With r2SCAN+rVV10, we obtain for the reaction Mg-O-H* + ZrCl4 → Mg-O-ZrCl3* + HCl (next cycle's ligand exchange; following O-H* + MgCp2 → O-Mg(C5H5)* + CpH and then O-Mg(C5H5)* + H2O → O-Mg(OH)* + CpH; the grafted Mg is bonded to two O and one OH of the surface) on α-cristobalite SiO2(101) with a single-silanol density of 4.9 nm⁻² (lateral cell size 1.63 nm²) (remark: the reference surface relaxed to a lower form; the starting fragment isn't quite the equation's; the surface rearranged as it relaxed) a highest occupied level of the slab (before the step, relative to vacuum) of -7.02 eV, a lowest unoccupied level of the slab (before the step, relative to vacuum) of -1.29 eV, a highest occupied level of the slab (after the step, with any gaseous product gone, relative to vacuum) of -7.53 eV and a lowest unoccupied level of the slab (after the step, with any gaseous product gone, relative to vacuum) of -2.76 eV.
Calculations on the etch step CCl4(g) → CCl3 (near the surface, with no covalent bond to it) + Cl (on 1 Al), with the surface's Al-O formed, where the CCl3 is held as a cation (CCl4 breaking its C-Cl bond) on Al2O3 (amorphous, clean surface) (1.11 nm² slab model) with r2SCAN+rVV10 (remark: one patch of a glass that a learned potential made) yield a highest occupied level of the slab (before the step, relative to vacuum) of -7.20 eV, a lowest unoccupied level of the slab (before the step, relative to vacuum) of -2.90 eV and a change in the cell's outward dipole (at the transition state, from the surface before the step) of 0.63 e Å.